cubic Laves phase YRh₂ | r2SCAN meta-GGA | plasma energy ħω_p 3.7 eV | vF,rms 0.45 ×10⁶ m/s | electron–phonon coupling-weighted log-average phonon energy ħω_log 14 meV | α²F(ω)/ω-weighted RMS phonon energy 16 meV | product λ⟨ω²⟩ of electron-phonon coupling strength and mean-square phonon energy 77 meV² | phonon energy at 50% of the integrated e-ph coupling strength λ 16 meV